Formula & Symmetry & Method & Remark & Polycrystalline longitudinal sound velocity [km s⁻¹] & Shear sound speed (polycrystalline) [km s⁻¹] & Elastic-constant Debye temperature T_D [K] & measured \\
\hline
B3 AlP & - & PBEsol+D3(BJ) & - & 7.949 & 4.351 & 532.3 & Debye temperature = 687 K (300 K) \\
cubic Mg₄SnGeO₈ & F4̄3m & DFT (PBEsol) & - & 7.554 & 4.142 & 623.7 & - \\
cubic Ba₃Pd₄Zn₄ & I4̄3m & MACE-MPA-0 (machine-learned potential) & - & 3.213 & 1.601 & 184.6 & - \\
cubic CaScZnGa & F4̄3m & PET-OMat-S (machine-learned potential) & - & 4.700 & 2.717 & 322.9 & - \\
cubic antiperovskite Ba₃SnO & - & DFT (PBEsol) & - & 3.711 & 2.220 & 230.9 & - \\
orthorhombic GaAl₄P₄As & Imm2 & DFT (PBEsol) & - & 6.939 & 3.899 & 469.1 & - \\
cubic Sc₄As₃Se & Pm3̄m & MACE-MPA-0 (machine-learned potential) & - & 5.787 & 3.506 & 421.5 & - \\
monoclinic Y₂Ni₈InSnAl₄ & C2/m & DFT (r2SCAN) & - & 4.726 & 2.537 & 337.9 & - \\
cubic antiperovskite Ca3GeO & Pm-3m & DFT (PBEsol) & - & 6.287 & 3.958 & 474.2 & - \\
cubic NaSr₂O₆I & Fm3̄m & DFT (LDA) & - & 5.875 & 3.377 & 477.5 & - \\
cubic CaY₂O₄ & Fd3̄m & DFT (r2SCAN) & - & 6.637 & 3.421 & 454.5 & - \\
orthorhombic Fe₅Co₆Si & Immm & DFT (PBEsol) & - & 6.322 & 3.283 & 494.1 & - \\
tetragonal MoWRh₆Al₄ & I4/mmm & DFT (PBEsol) & - & 6.430 & 3.646 & 506.7 & - \\
GaB7In4P8As4 & Fmm2 & PET-OMat-S (machine-learned potential) & - & 6.079 & 3.438 & 439.9 & - \\
cubic RhZnSn & F4̄3m & PET-OMAD-S (machine-learned potential) & - & 3.962 & 1.475 & 188.7 & - \\
zinc-blende InSb & F-43m & MACE-MPA-0 (machine-learned potential) & - & 3.397 & 1.763 & 177.7 & longitudinal speed of sound = 3.8 km/s, transverse speed of sound = 1.91 km/s (293 K), Debye temperature = 200 K (calorimetric, limit at 0 K) \\
tetragonal MgSc₂Mn & P4/mmm & DFT (PBEsol) & - & 5.520 & 3.049 & 377.4 & - \\
cubic SrRhAs & P2₁3 & MACE-MPA-0 (machine-learned potential) & - & 3.759 & 1.279 & 150.9 & - \\
orthorhombic La₃Mn₂N₅ & Immm & DFT (PBEsol) & not the ground state & 6.219 & 3.472 & 480.0 & - \\
cubic Y₆Al₂C & Fm3̄m & PET-OMat-S (machine-learned potential) & - & 5.106 & 3.128 & 350.0 & - \\
monoclinic Fr₃YLu₂S₆ & C2/m & DFT (PBEsol) & - & 3.631 & 2.111 & 230.0 & - \\
Li6P2Te3Se5 & P1 & DFT (r2SCAN) & - & 3.232 & 1.624 & 183.8 & - \\
orthorhombic SnSi₃Ge₄C₈ & Fmm2 & DFT (PBEsol) & - & 8.664 & 5.373 & 776.6 & - \\
Cu9Al2In & Immm & DFT (r2SCAN) & - & 4.933 & 2.246 & 323.4 & - \\
orthorhombic MnFeB₃ & Cmcm & DFT (PBEsol) & - & 9.093 & 5.279 & 891.7 & - \\
orthorhombic Ga₂Al₃P₃Sb₂ & Imm2 & DFT (PBEsol) & - & 5.550 & 3.150 & 364.5 & - \\
trigonal Al₂InSi₃C₃N₃ & P31m & DFT (r2SCAN) & - & 9.717 & 5.819 & 860.5 & - \\
In3AlGaSbAs4 & Cm & MACE-MPA-0+D3(BJ) (machine-learned potential) & - & 4.108 & 2.083 & 231.2 & - \\
rhombohedral CoNi₃ & R3̄m & DFT (PBEsol) & - & 6.424 & 3.506 & 533.6 & - \\
monoclinic In₃Ga₃P₂As₄ & Pm & DFT (PBEsol) & - & 4.651 & 2.596 & 296.8 & - \\
cubic RbKNaSb & F4̄3m & PET-OMat-S (machine-learned potential) & - & 2.641 & 1.291 & 130.9 & - \\
monoclinic Ti₂V₄MoWSi₄ & Cm & DFT (PBEsol) & - & 6.216 & 2.910 & 407.8 & - \\